First-principles data

With HSE06 ΔSCF on r2SCAN+rVV10 geometries, we obtain for an N atom (in C2H6N; bonded to 2 C, and to Hf of the surface) of the adsorbed product of the step HfCp(NMe2)3 → Hf(C5H5)(NMe2)2* + NMe2* on clean ($\bar{1}$11)-oriented monoclinic HfO$_{2}$ surface (adsorption density 0.76 nm⁻²) (remark: its lab check passed, but had no case like this; the product may have lower forms) an E$_{B}$(N 1s) (adsorbate-free surface E$_{vac}$ = 0, calibrated to one experimental line) of 402.13 eV. With B2GP-PLYP-D3(BJ)//ωB97X-D3(BJ), we obtain for the gas-phase dissociative ionization e⁻ + ZnH(OEt) → Zn(OEt) + H⁺ + 2 e⁻ (remark: not checked against measurements) a thermodynamic threshold (T = 0 K) of 16.94 eV. Calculations on HfO$_{2}$ in the orthorhombic Pbcn structure with 6.25% Si substitution on the cation sublattice (no applied stress, one SQS realization with cell contents Hf$_{30}$Si$_{2}$O$_{64}$) with r2SCAN (remark: not checked against measurements) yield a short lattice constant of the pseudocubic cell of 4.868 angstrom, an intermediate-length cell edge in the pseudocubic setting of 5.162 angstrom and a longest edge of the pseudocubic cell of 5.670 angstrom. Calculations on LaRhSi (space group P2$_{1}$3) (crystal structure from r2SCAN) with LAK yield a Sharvin conductance per unit area through the (001) plane of 0.196 ×10¹⁵ S/m², a Sharvin conductance per unit area through the (110) plane of 0.197 ×10¹⁵ S/m² and a Sharvin conductance per unit area through the (111) plane of 0.202 ×10¹⁵ S/m². With HSE06 on r2SCAN geometries, we obtain for a Zn atom (neighbours O at 1.91, 1.93, 2.00 and 2.16 Å; H at 1.67 Å; nearest metal Zn at 2.81 Å; 1.67 Å from the defect) at interstitial H (charge 0; as H on metal; nearest metals Zn at 1.7 Å, Zn at 1.7 Å, Ga at 2.8 Å, In at 3.1 Å and In at 3.2 Å) in amorphous InGaZnO$_{4}$ cooled from the melt at 3 K/ps (remark: a learned potential made the glass; the structure isn't a minimum in HSE06; the isotropic part lacks core polarization; this form is never the stable one in HSE06) an A$_{iso}$(⁶⁷Zn) of -66.7 MHz, a smallest-magnitude principal value of the ⁶⁷Zn hyperfine tensor of -55.6 MHz, a ⁶⁷Zn hyperfine principal value (intermediate in magnitude) of -58.7 MHz and a largest-magnitude principal value of the ⁶⁷Zn hyperfine tensor of -85.7 MHz. Calculations on an In atom (bonded to 6 O; 3.31 Å from the defect) at interstitial H (charge +1; as a hydroxyl; nearest metals In at 2.5 Å, In at 2.6 Å, In at 2.9 Å, In at 3.2 Å and Zn at 3.2 Å) in amorphous indium-zinc oxide (1:1 In:Zn) with r2SCAN (remark: not checked against measurements; a learned potential made the glass; includes a lasting rearrangement of the glass; without the cell's charged background, about 0.2 eV higher per unit of positive charge; with the core hole its sign may differ) yield an initial-state In 1s binding energy relative to the average for indium in the defect-free film of -0.31 eV and an In 1s binding energy shift without final-state effects, relative to the same atom in the absence of the defect of -0.12 eV. Calculations on interstitial F in amorphous In-Ga-O with an In/Ga atomic ratio of 1/5 (site of a twofold-coordinated fluoride anion at charge -1, F–Ga distances of 2.03 and 2.09 Å, Fermi energy at the conduction band edge, with respect to ½F$_{2}$) with HSE06 (relaxed in HSE06) (remark: a learned potential made the glass; not checked against measurements; one site in one model) yield a charged-state formation energy (q = -1) of -3.20 eV. Calculations on a surface O atom (bonded to H and Si, and to Hf of the adsorbate; level with the adsorbate-free surface's top heavy atom) beside reacted Hf(OEt)4 (turned into C8H21HfO4 (with H from the slab, on O)) on low-cristobalite SiO$_{2}$ (101) facet terminated by single silanols at 4.9/nm² (adsorption density 0.61 nm⁻²) with r2SCAN on r2SCAN+rVV10 geometries (remark: other products may be lower) yield a ground-state q$_{Bader}$(O) of -1.45 e and a net Bader charge of the core-ionized oxygen atom, core-hole charge included of -0.86 e. With HSE06+rVV10 on r2SCAN+rVV10 geometries, we obtain for one silver atom on free-standing monolayer 1H-WS$_{2}$ with a vacancy of one tungsten and three of its sulfur neighbours (cut from the upper face) (at its adsorption site for approach from above, sheet supercell of 77 atoms) an E$_{HOMO}$ − E$_{vac}$ (atom side) of -5.54 eV and a lowest unoccupied eigenvalue aligned to the electrostatic vacuum potential on the atom's side of -4.80 eV. With RPBE//rev-vdW-DF2, we obtain for the CCHCH$_{2}$CHC* + O* → CCHCHCHC* + OH* step on the (111) surface of Ir (remark: a much lower path may exist) an E$_{TS}$ − E$_{IS}$, with the reactants adsorbed separately as the initial state of 1.26 eV. With rev-vdW-DF2//r2SCAN+rVV10, we obtain for the reaction [S]* + Hf(MeCp)2Me(OMe) → Me* + [S]Hf(MeCp)2(OMe)* (Hf(MeCp)2Me(OMe) = methoxo(methyl)bis(methylcyclopentadienyl)hafnium) at a full inhibitor layer of butanethiol (bound by BuSH → C4H9* + S* + ½ H2; 2.7 per nm²) on clean (110) facet of W (A = 1.48 nm² per cell) (remark: not checked against measurements) a reaction energy to the adsorbed products, relative to the separated reactants of 0.58 eV and a reaction energy from the separated reactants to the separated products of 3.62 eV. Calculations on atomic Ni adsorbed on Al/Ni-terminated NiAl(110) precovered with 6.4 Al(CH3) per nm² (in-plane cell area 0.94 nm²) with RPBE//rev-vdW-DF2 (remark: the same calculation in rev-vdW-DF2 missed its lab check on clean surfaces) yield a ΔE$_{form}$ vs. Ni(s) of -0.45 eV and a ΔΔE_ads vs. clean surface (positive = weaker binding) of -1.32 eV. Calculations on the etch step *MoBr3 + *Br → MoBr4(g) (the Mo is an adatom, and takes Br from the terrace) on Mo(110) + 3.6 Br nm⁻² (terrace) (surface area of 1.12 nm² per cell) with r2SCAN+rVV10 (remark: not checked against measurements; the initial surface has a lower form; the open-shell product is less sure) yield a ΔE$_{r}$ for forming the separated products of 6.23 eV. With r2SCAN, we obtain for Ca on W's site in WO3 (space group P21/c) an unpaired electron number in the q = -3 state of 1 and an unpaired electron number in the q = -4 state of 0.0. Calculations on the Cr$_\text{Ti}$ defect in tetragonal perovskite BTO with HSE06 (remark: the perfect host is probably unstable at 0 K; less sure for a partly filled d or f shell; a charge may not be stable; the host's gap is unsure; this method missed its lab check) yield a (0/+) CTL above the VBM of 1.14 eV, a (0/+) CTL below the CBM of 2.23 eV, a (-/0) CTL above the VBM of 1.17 eV and a (-/0) CTL below the CBM of 2.19 eV. With scalar-relativistic r2SCAN, we obtain for an isolated pair of neutral Br and Cs atoms (lowest electronic state found, spin-unrestricted) (remark: spin-contaminated, so the true ground state's may differ) a number of excess majority-spin electrons at a distance of 0.6 Å of 4. With ωB97X-D3(BJ), we obtain for gaseous Te(SiMe3)2 (name: bis(trimethylsilyl)tellurium) a Hirshfeld charge q(Te) of -0.16 e and a Hirshfeld charge on each trimethylsilyl ligand of 0.08 e. Calculations on decohesion between adjacent (0001) planes in Ru (ruthenium) (space group P6$_{3}$/mmc) (cleaved between atomic layers spaced 2.13 Å apart) with RPBE on rescaled r2SCAN geometries (remark: not checked against measurements) yield a relaxed cleavage energy (sum over both faces, 1×1 cell) of 4.84 J m-2, a rigid decohesion energy (sum over both surfaces, no relaxation) of 4.99 J m-2 and an ideal cleavage strength (rigid separation, estimated at the opening where the r2SCAN stress peaks) of 34.9 GPa. With r2SCAN, we obtain for an O atom (bonded to 1 In, 1 Ga and 2 Zn; 2.92 Å from the defect) at interstitial H (charge -1; as H on metal; nearest metals Zn at 1.7 Å, In at 1.8 Å, Ga at 2.8 Å, In at 3.2 Å and Zn at 3.2 Å) in amorphous oxide with a metal composition of In:Ga:Zn = 1:3:2 (remark: not checked against measurements; a learned potential made the glass; the structure isn't a minimum in HSE06; usually not the lowest form at this charge; without the cell's charged background, about 0.2 eV higher per unit of positive charge; with the core hole its sign may differ) an initial-state O 1s binding energy relative to the average for oxygen in the defect-free film of 0.70 eV and an O 1s binding energy shift without final-state effects, relative to the same atom in the absence of the defect of 0.11 eV. Calculations on the reaction Mo(cht)(CO)2* + H2 → Mo(cht)(CO)(H2)* + CO on noncrystalline Si$_{3}$N$_{4}$ having NH$_{2}$ at 4.3 per nm² and NH at 4.3 per nm², plus the surface species produced by Mo(cht)(CO)$_{3}$ → Mo(cht)(CO)$_{2}$* + CO (1.16 nm² periodic slab, gas held at 10 Pa) with transition-state theory on optB88-vdW//r2SCAN+rVV10 (remark: not checked against measurements; its edge-sharing tetrahedra may be unusually reactive; one patch of a glass that a learned potential made; the slab has a lower form; with estimated vibrations) yield a base-10 logarithm of the unimolecular rate constant from the adsorbed state in s⁻¹ at 250 °C of -7.8. Calculations on the dissociation of adsorbed hfac into CF$_{2}$C(O)CHC(CF$_{3}$)O* and F* on Cu(111) (hfac: hexafluoroacetylacetonate) with rev-vdW-DF2 (remark: this method missed its lab check) yield an E$_{a}$ from the adsorbed reactant of 0.92 eV. Calculations on the reaction Rh(acac)3* + H* → Rh(acac)2* + Hacac* on Rh(211) (Hacac: acetylacetone (enol), acac: acetylacetonate) with harmonic transition-state theory on rev-vdW-DF2 (remark: this method missed its lab check on barriers; the saddle is only one stage's, and another may be higher; DFT didn't follow the whole path) yield a log10 of the site-normalized forward rate constant in s⁻¹ at unit coverages, 200 °C of -2.1, a log10 of the site-normalized forward rate constant in s⁻¹ at unit coverages, 300 °C of 0.5, a log10 of the site-normalized forward rate constant in s⁻¹ at unit coverages, 400 °C of 2.4 and a lg(k$_{rev}$/s⁻¹) at 300 °C, site-normalised, unit coverages of -18.2. Calculations on BaRhIn$_{2}$ (space group Cmcm) (geometry optimized at the r²SCAN level, axis convention a < c < b) with HSE06 yield a Sharvin conductance per unit area through the (111) plane of 0.412 ×10¹⁵ S/m². Calculations on the gas-phase reaction SiH3CH3 → SiHCH3 + H2 with transition-state theory on ωB97M(2)//PBE0-D3(BJ) with Lindemann falloff (remark: the same calculation in ωB97M-V missed its lab check on main-group rates) yield a log10(k/s⁻¹) at 300 °C and 100 Pa N$_{2}$ of -10.0.